PBEsol gives Al<sub>3</sub>InN<sub>6</sub>Sc<sub>2</sub> [P1, no. 1] (remark: doubtful) a hole mass (harmonic mean over directions) of 1.895 m_e.
In experiments on unstrained B2Mn (AlB2 type, P6/mmm), the saturation moment per atom is 0.0833 μB (bulk magnetic measurements). PBEsol gives AlB2-type B<sub>2</sub>Mn [P6/mmm, no. 191] ([1-100], [0001] shear strain component = +3.38%) a magnetic moment of 0.00 μB/atom.
vdW-DF-C09 gives Ag<sub>3</sub>Ca<sub>4</sub>Rh [R-3m, no. 166] a density of states within about 0.2 eV of the Fermi level of 0.481 states/eV per atom.
HSE12 predicts that MgIn2SiN4 [I-42m] (+0.8% biaxial strain in the (001) plane) has a calculated band gap of 2.82 eV.
PBEsol gives Co<sub>6</sub>CuTa [P4/mmm, no. 123] (ε_[001] = +1%, uniaxial) a lattice constant a of 3.566 Å, a lattice constant c of 7.137 Å, a density of 10.95 g/cm³, a mean distance to the nearest neighbour of 2.480 Å, a shortest distance from Ta to its first shell of neighbours of 2.521 Å and a longest distance from Ta to its first shell of neighbours of 2.579 Å.
HSE06 gives Hf<sub>3</sub>In<sub>3</sub>Ti<sub>2</sub> [Immm, no. 71] ([001], [100] shear strain component = +2.4%) a calculated band gap of 0.00 eV.
HSE06 predicts that ordered Mg<sub>0.4</sub>Hg<sub>0.4</sub>Zn<sub>0.2</sub>Se [I-4m2, no. 119] has a calculated band gap of 1.33 eV.
HSE06 gives cubic Laves phase Fe<sub>2</sub>La a calculated band gap of 0.00 eV.
r2SCAN gives C<sub>3</sub>Ge<sub>2</sub> [C2/m, no. 12] a mean distance from the Ge site to its first shell of neighbours of 1.979 Å.
WC predicts that LaGaAsBi [C2221] (remark: doubtful) has a density of states within about 0.2 eV of the Fermi level of 0.057 states/eV per atom.
PBEsol predicts that ordered LaP<sub>0.5</sub>As<sub>0.5</sub> [R-3m, no. 166] has a density of states within about 0.4 eV of the Fermi level of 0.220 states/eV per atom.
SevenNet-l3i5 (machine-learned potential) gives Br<sub>6</sub>TiTl [R-3, no. 148] (remark: without LO-TO splitting) a highest zone-center phonon of 191 cm-1.
MACE-MPA-0 (machine-learned potential) predicts that Pt<sub>6</sub>Ta<sub>7</sub> [R-3m, no. 166] has a formation energy of -0.46 eV/atom.
SevenNet-0 (machine-learned potential) predicts that Cl<sub>5</sub>Cs<sub>2</sub>Rh [P4/mmm, no. 123] has a volume of 34.6 Å³/atom.
r2SCAN predicts that RhRu [P-3m1, no. 164] (ε_[11-20] = +1%, uniaxial) has a density of states within about 0.2 eV of the Fermi level of 1.167 states/eV per atom, an energy relative to the unstrained cell of 1.690 meV/atom and a uniaxial stress, positive in tension of 4.168 GPa.
HSE06+BSE gives MgSe<sub>3</sub>Sr<sub>2</sub> [P-3m1, no. 164] (using the Sr<sub>2</sub>MgS<sub>3</sub> cell parameters) a refractive index at 589 nm with excitons of 2.660.
HSE06 gives Ba<sub>2</sub>CuInO<sub>3</sub>S [P4/nmm, no. 129] an onset of strong absorption (10 per μm) of 3.841 eV, a reflectance at 589 nm of 15.08 %, a refractive index at 589 nm of 2.266, an extinction coefficient at 589 nm of 0.077, a refractive index at 193 nm of 2.334 and an extinction coefficient at 193 nm of 0.688.
PBEsol gives La3TiSb5 [P63/mcm] (-2% uniaxial strain along [11-20]) a volume of 26.4 Å³/atom.
MS0 predicts that NbSSe [P3m1, no. 156] has a density of states within about 0.4 eV of the Fermi level of 0.516 states/eV per atom.
PBEsol+D3(BJ) predicts that Al2Ga2N3As [P3m1] has a density of states within about 0.2 eV of the Fermi level of 0.117 states/eV per atom.
PET-OMat-S (machine-learned potential) gives Cd<sub>3</sub>FeLu<sub>4</sub> [P4/mmm, no. 123] (remark: doubtful: it relaxed to a cell whose proportions differ from the given one's by over 8%) a formation energy of -0.21 eV/atom.
PET-OMat-S (machine-learned potential) gives AsSb<sub>2</sub>SeY<sub>4</sub> [P2/m, no. 10] a volume of 27.1 Å³/atom.
vdW-DF predicts that PbPt<sub>7</sub> [Fm-3m, no. 225] ((110)-plane biaxial strain: +2%) (remark: doubtful: the average over energy may be far from the value at the Fermi level itself, and can even change the other way) has a density of states within about 0.2 eV of the Fermi level of 1.167 states/eV per atom.
PBEsol gives ordered In<sub>0.5</sub>Ga<sub>0.5</sub>BN<sub>2</sub> [I-42m, no. 121] an electron effective mass of 0.28 m_e.
MGGAC gives Ag<sub>2</sub>BaC<sub>2</sub>O<sub>6</sub> [P-3, no. 147] (using the PbAg<sub>2</sub>C<sub>2</sub>O<sub>6</sub> cell parameters) a calculated smallest direct gap of 3.639 eV.
HSE06 gives I<sub>3</sub>NaZn [C2/m, no. 12] an onset of strong absorption (10 per μm) of 4.012 eV, a reflectance at 589 nm of 12.58 %, a refractive index at 589 nm of 2.099, an extinction coefficient at 589 nm of 0.000, a refractive index at 193 nm of 2.630 and an extinction coefficient at 193 nm of 1.136.
r2SCAN gives BiTeU [P4/nmm, no. 129] ((001) in-plane biaxial strain of +3%, no out-of-plane cell relaxation) a calculated band gap of 0.00 eV.
LDA predicts that AlReV<sub>2</sub> [P4<sub>2</sub>/mmc, no. 131] has a density of states within about 0.2 eV of the Fermi level of 0.559 states/eV per atom.
PET-OMat-S (machine-learned potential) gives Pt<sub>4</sub>V [C2/m, no. 12] a formation energy of -0.38 eV/atom.
r2SCAN predicts that H<sub>2</sub>LaO<sub>4</sub>Yb [Pm, no. 6] ((100) in-plane biaxial strain of -2.4%, no out-of-plane cell relaxation) has an onset of strong absorption (10 per μm) of 5.511 eV, a reflectance at 589 nm of 10.42 %, a refractive index at 589 nm of 1.954, an extinction coefficient at 589 nm of 0.000, a refractive index at 193 nm of 2.545 and an extinction coefficient at 193 nm of 0.507.
SCAN gives GaGeNb<sub>6</sub> [Pm-3, no. 200] a formation energy of -0.30 eV/atom.
rev-vdW-DF2 predicts that CCl2F2 [Fdd2] (at 3 GPa) (remark: doubtful) has a hole mass (harmonic mean over directions) of 5.395 m_e.